[r2SCAN meta-GGA] Ag8Ga7MnO8S7Se (P1, triclinic): mass per unit volume = 5.12 g/cm^3, decomposition energy ΔE_d (compound minus competing phases) = 120 meV/atom, cohesive energy per atom = 3.87 eV/atom
[r2SCAN meta-GGA] GeTaW2 (P4/nmm, tetragonal), (001)-oriented surface: r2SCAN energy change on adsorption of H2O without dissociation = -0.11 eV
[r2SCAN meta-GGA] PtRu2Sn6 (P-3m1, trigonal), (01-11)-oriented surface: γ_surf = 0.79 J m⁻²
[r2SCAN meta-GGA] SrIn2O4 (Fd-3m): mass per unit volume = 5.96 g/cm^3, cohesive energy per atom = 4.75 eV/atom
[r2SCAN meta-GGA] Na8GdGa6Ge5O24(CH4)(BH4) (P2, monoclinic): elastic shear modulus = 16 GPa, E-modulus = 41 GPa
[r2SCAN meta-GGA] Pt4Rh (I4/m, tetragonal), (231)-oriented surface: workfunction = 5.32 eV
[r2SCAN meta-GGA] Pb2SnSr3Te6 (C2/m, monoclinic), (131)-oriented surface: γ_surf = 0.25 J m⁻²
[r2SCAN+rVV10] Cs2F6GaIn (Fm-3m, cubic): net magnetization = 0.00 μB per atom
[r2SCAN meta-GGA] AlAuLi (F-43m, cubic): bulk modulus K = 68 GPa
[r2SCAN meta-GGA] Pt9Au6B2 (P31m): mass per unit volume = 18.97 g/cm^3, decomposition energy ΔE_d (compound minus competing phases) = 26 meV/atom, cohesive energy per atom = 5.04 eV/atom, electronic DOS g(E_F) = 0.38 per eV per atom
[the study of a defect (r2SCAN, against HSE06's band edges, with one trapped carrier's self-interaction removed)] ordered SrTe0.5S0.5 (R-3m, rhombohedral), Rb incorporated on the Sr sublattice (Rb_Sr): ΔH_f of the defect at E_F = E_VBM + E_g/2 in its most favorable growth limit = 0.31 eV
[r2SCAN+rVV10] Na17Li3H2(CH3)2(CN2)8 (P1, triclinic): volume per atom = 11.7 A^3/atom
[r2SCAN meta-GGA] Ga3In8N11 (P2_1, monoclinic): ΔH_f = -0.23 eV/atom
[r2SCAN+rVV10] Ga3AlSbAs3 (P3m1): volume per atom = 24.0 A^3/atom
[r2SCAN meta-GGA] HfNSc3 (P3m1, trigonal): ΔH_f = -0.81 eV/atom
[r2SCAN meta-GGA] Cr2O7Rb2 (C2/c, monoclinic): bulk modulus K = 20 GPa
[r2SCAN meta-GGA] Cr5Mn2O12Sb (P-3m1, trigonal), (11-22)-oriented surface (remark: may be polar): γ_surf = 1.69 J m⁻²
[DD-r2SCANH with spin-orbit coupling] AsS2SbSe (Pnma, orthorhombic): calculated band gap E_g = 1.33 eV
[r2SCAN, against HSE06's band edges] O4TiZn2 (R-3, rhombohedral), H interstitial defect (H_i): donor energy level below the bottom of the conduction band = 1.20 eV, energy separation between the deepest defect level and the nearest band edge = 1.20 eV, formation energy of H_i⁺ at the VBM relative to H2 gas = -2.17 eV
[G0W0@r2SCAN (with r2SCAN's spin-orbit coupling added)] In3P4Sc (P6_3mc, hexagonal): calculated minimum direct band gap (G0W0+SOC) = 2.41 eV, calculated minimum direct gap minus fundamental gap from G0W0 with spin-orbit coupling = 0.00 eV
[r2SCAN meta-GGA] LaPdSb (P6_3mc, hexagonal): ΔH_f = -1.27 eV/atom
[r2SCAN+rVV10] Ti3ON3 (Pm-3m): calculated band gap E_g = 0.00 eV
[r2SCAN meta-GGA] AlCu8Fe3Ni4S16 (P-4, tetragonal): mass per unit volume = 4.29 g/cm^3, decomposition energy ΔE_d (compound minus competing phases) = 17 meV/atom, cohesive energy per atom = 4.09 eV/atom, electronic DOS g(E_F) = 0.23 per eV per atom
[r2SCANh] Hf2Pb2S7Sr (Cmc2_1, orthorhombic): calculated band gap E_g = 2.08 eV